Crystal & Symmetry & System & Theory & Volume per atom [Å3/atom] \\
\hline
Rb$_{2}$Fe$_{3}$HfF$_{12}$ & C2/m & - & PBE+U & 17.9 \\
Nb4AsP3 & C2 & -2.4% uniaxial strain along [010] & PET-OMat-S (machine-learned potential) & 16.4 \\